Computed values

Cd₅HgS₃Te₃ in Cm, #8 / Stillinger-Weber (force field) (remark: without LO-TO splitting) / highest phonon wavenumber at q = 0 (without LO–TO splitting): 355 cm-1
CoRh in Pnma / DFT (PBEsol) / formation energy per atom: 0.06 eV atom⁻¹
CPSc₃ in Cmcm, #63 / r2SCAN+SOC / formation energy per atom: -1.08 eV atom⁻¹
ordered BiSe₁.₇₅S₀.₂₅ in Cm, #8 / r2SCAN+D3(BJ) / m_h* (harmonic average over directions): 0.258 m_e
Au₂CuLa₂Pt₃ in Cm, #8 / r2SCAN meta-GGA / smallest first-neighbour distance of platinum: 2.512 angstrom / maximum first-shell bond length around platinum: 3.189 angstrom
BaCaO₈Sc₄ in F4̄3m, #216 / rigid-ion Morse (force field) / atomic volume: 14.4 Å³ per atom
cubic Sn₃Y / LDA (VWN) (remark: doubtful) / density of electronic states g(E) within roughly 0.2 eV on either side of the Fermi level: 0.492 states/eV per atom
Sr2SnO4 in P42/ncm, +1% uniaxial strain along [001] / rigid-ion Morse (force field) (remark: doubtful) / elastic strain energy: 0.762 meV/atom / uniaxial stress σ (positive in tension): 1.616 GPa
HfSe₆Sn₂ in R3̄, #148, -2% biaxial strain in the (0001) plane / HSE06+D3 / calculated band gap E_g: 1.04 eV
zinc-blende CdS in F4̄3m, #216, +2.25% shear strain between [110] and [001] / r2SCAN+D4 / m_h* (harmonic average over directions): 0.384 m_e / elastic strain energy: 1.015 meV/atom / shear component of the stress tensor: 0.573 GPa; vs measured: unstrained CdS (wurtzite, zincblende): hole mass = 0.8 m_e (300 K)
Sr2InBi5 in Cmmm, +4.5% shear strain between [100] and [010] / HSE06 hybrid DFT (remark: doubtful) / elastic strain energy: 6.036 meV/atom
Co₂IrTi₃ in P3̄m1, #164 / DFT (PBEsol) / atomic volume: 13.4 Å³ per atom
CaPdSr₃ in I4mm, #107 / PET-MAD-S 1.6 (machine-learned potential) / stiffness matrix element C44: 8.80 GPa / VRH Poisson's ratio: 0.251 / longitudinal wave velocity of the polycrystalline aggregate: 3.045 km/s / v_t (polycrystal): 1.756 km/s / Debye temperature from elastic constants: 164.8 K
zinc-blende FeN in F4̄3m, #216 / DFT (PBEsol) / stiffness matrix element C44: 109.4 GPa / VRH Poisson's ratio: 0.381 / longitudinal wave velocity of the polycrystalline aggregate: 8.009 km/s / v_t (polycrystal): 3.506 km/s / Debye temperature from elastic constants: 563.0 K
Fe₄Ti₃ in I4/mmm, #139 / MACE-MPA-0 (machine-learned potential) / atomic volume: 13.6 Å³ per atom
HfPtSe₈Sn₂ in P3m1, #156 / r2SCAN0 / calculated direct band gap: 2.477 eV
Hg₂KPb₂Rb₃ in Pm, #6 / PET-OMAD-S (machine-learned potential) / compression modulus: 11 GPa
ordered In₀.₇₅Al₀.₂₅As in P1, #1 / DFT (PBEsol) (remark: doubtful: the gap is so narrow that the bands may be crossed or inverted) / calculated band gap E_g: 0.12 eV
AgCo₃In₂Ni₂ in R3m, #160 / PET-OMat-S (machine-learned potential) / atomic volume: 14.1 Å³ per atom
GaHfSb₂Zr₅ in Amm2, #38 / vdW-DF3-opt1 / calculated band gap E_g: 0.00 eV
MoN₂V₃ in P3m1, #156 / DFT (PBEsol) / calculated band gap E_g: 0.00 eV
CoIrSc₄ in P4/mmm, #123 / DFT (PBEsol) (remark: doubtful) / density of electronic states g(E) within roughly 0.2 eV on either side of the Fermi level: 0.857 states/eV per atom
Al₂Cd₂Se₃Te₂ in P3̄m1, #164, -1.5% biaxial strain in the (0001) plane / PET-MAD-S 1.6+D3(BJ) (machine-learned potential) / atomic volume: 26.4 Å³ per atom
IrNaS₂ in P3̄m1, #164 / MACE-MPA-0+D3(BJ) (machine-learned potential) (remark: without LO-TO splitting) / highest phonon wavenumber at q = 0 (without LO–TO splitting): 311 cm-1